Computed values

Q: What does HSE06 give for orthorhombic CuKS4Y2 (Cmcm)?
A: The theoretical energy gap is 1.9 eV.

Q: What does r²SCAN give for orthorhombic O20Sn7Ti3 (Cmmm)?
A: The D_calc is 6.18 g/cm³, the energy above the convex hull of competing phases is 30 meV/atom and the cohesive energy of the solid is 5.37 eV/atom.

Task: estimate the r²SCAN result for trigonal GaGeHSr (P3m1).
Answer: net magnetic moment μ 0.0 μ_B/atom

Q: What does r²SCAN give for Sc2Hf3N4 (P-3m1)?
A: The D_calc is 9.67 g/cm³, the energy above the convex hull of competing phases is 129 meV/atom, the cohesive energy of the solid is 6.91 eV/atom and the DOS(EF) is 0.32 per eV per atom.

Q: What does r²SCAN give for the (13-4) surface of Hg7Zn8SnS16 (P1)?
A: The surface energy per unit area is 0.3 J/m2.

Task: estimate the HSE06 result for orthorhombic Cu2Se2Sr (Pnma).
Answer: theoretical smallest direct band-gap energy Eg,dir 1.52 eV and theoretical Eg^SOC 1.48 eV

Task: estimate the r²SCAN result for interstitial H in IrGe4 (P3121).
Answer: binding energy of a single interstitial H atom -0.58 eV, relaxation volume Ω_rel of an interstitial hydrogen atom 5.3 Å³ and H-induced change in net cell magnetic moment (one atom added) 0.00 Bohr magnetons

Q: What does r²SCAN give for the (132) facet of orthorhombic Co5GeMn6 (Imm2)?
A: The surface energy per unit area is 2.2 J/m2.